First-principles data

Li₅Cd₂GaGe₂O₁₀ in P2₁
functional: r2SCAN
net spin moment: 0.00 μ_B/atom

Cs₈Na₄La₄H₈OF₁₄ in Pmm2
functional: r2SCAN+U, at the ground state's structure
Ce(III) 5d level depth below E_C (est.): 0.58 eV